Task: estimate the DFT (PBEsol) result for the NiAu2Sn4(001) surface (C2/m, No. 12) (17.3 Å thin film).
Answer: DOS near EF (about ±0.2 eV) 0.431 states/eV per atom